First-principles data

formula, case, theory, remark, "O 1s binding energy (referenced to the vacuum level of the adsorbate-free surface, calibrated to one measured line) [eV]", O 1s chemical shift referenced to the substrate's own O 1s line [eV], O 1s BE shift from the substrate line (initial-state part only) [eV], "O 1s XPS shift due to final-state effects, measured from the substrate's own peak [eV]"
α-cristobalite SiO2(101) with 2.4 OSiMe3 and 2.4 OH per nm², "O atom (in a molecule with no bond to the surface; bonded to H and C; donating an H bond to O) of intact adsorbed acetylacetone (enol), coverage 0.61 per nm²", r2SCAN ΔSCF on r2SCAN+rVV10 geometries, "its lab check passed, but had no case like this; one of several forms of this termination; at best metastable, as a reacted form is lower", 538.48, 1.22, 1.33, -0.11